When an fcc Cu bicrystal with substitutional Ag at its Σ5 (210)[001] symmetric tilt boundary (one Ag atom per 0.14 nm² of boundary, pulled along its normal at 0 K with the lateral lattice held, 30-site bicrystal 3.6 Å across at its narrowest with boundaries 12 Å apart, strain counted from the clean bicrystal's length, tension positive) is calculated with PBEsol, the tensile stress at 18% strain is 17.5 GPa and the tensile stress at 19.5% strain is 17.6 GPa. We ran RPBE on the Σ19 (331)[1-10] symmetric tilt grain boundary in fcc Ir (pulled along its normal at 0 K with the lateral lattice held, 28-site bicrystal 2.7 Å across at its narrowest with boundaries 13 Å apart, 450 eV cutoff, strain counted from the clean bicrystal's length, tension positive) and found that its tensile stress at 0% strain is 0.3 GPa, its tensile stress at 3% strain is 13.4 GPa, its tensile stress at 6% strain is 23.1 GPa, its tensile stress at 9% strain is 28.5 GPa, its tensile stress at 12% strain is 29.9 GPa and its tensile stress at 12.75% strain is 30.3 GPa.